compound  case  theory  remark  result
free-standing ZrO$_{2}$ slab (parent phase: tetragonal P42/nmc, orientation: (112), cation layers: 8)  indexed with a = 3.6 Å, b = 3.6 Å, c = 5.2 Å, slab cell relaxed in plane, per-area values normalized to the as-cut area, no adsorbates  r2SCAN+rVV10  not checked against measurements; the film left that phase as it relaxed, and what it became depends on the search  effective coordination number in cation layer 1 (counted from the surface, mean of both faces) 5.8; effective coordination number in cation layer 2 (counted from the surface, mean of both faces) 6.7; effective coordination number in cation layer 3 (counted from the surface, mean of both faces) 6.7; effective coordination number in cation layer 4 (counted from the surface, mean of both faces) 6.7
freestanding (100)-oriented HfO$_{2}$ thin film 6 cation layers thick, cut from the ferroelectric orthorhombic Pca2_1 phase  c as the polar axis, uptake of 2 HCl per surface in a 25 Å² cell  r2SCAN+rVV10  not checked against measurements  effective coordination number in cation layer 1 (counted from the surface, mean of both faces) 6.5; effective coordination number in cation layer 2 (counted from the surface, mean of both faces) 6.7; effective coordination number in cation layer 3 (counted from the surface, mean of both faces) 6.7
unsupported 6-cation-layer Hf$_{0.5}$Zr$_{0.5}$O$_{2}$ (001) slab cleaved from the monoclinic P21/c phase  Hf/Zr in alternate layers, double-sided adsorption, 2 H$_{2}$O per side, cell area 27 Å²  r2SCAN+rVV10  not checked against measurements; sensitive to the arrangement of H  effective coordination number in cation layer 1 (counted from the face with the higher vacuum level) 6.6; effective coordination number in cation layer 2 (counted from the face with the higher vacuum level) 6.7; effective coordination number in cation layer 3 (counted from the face with the higher vacuum level) 6.7; effective coordination number in cation layer 4 (counted from the face with the higher vacuum level) 6.7; effective coordination number in cation layer 5 (counted from the face with the higher vacuum level) 6.7; effective coordination number in cation layer 6 (counted from the face with the higher vacuum level) 6.6